Simulation summary

When Cu<sub>2</sub>AgTaS<sub>2</sub>Te<sub>2</sub> (P2) is calculated with PBE0 (remark: doubtful: it includes the strain energy of another functional's geometry), the mixing energy relative to Cu<sub>3</sub>TaS<sub>2</sub>Te<sub>2</sub> and Ag<sub>3</sub>TaS<sub>2</sub>Te<sub>2</sub> in the Cmm2 structure is -7.194 meV per atom.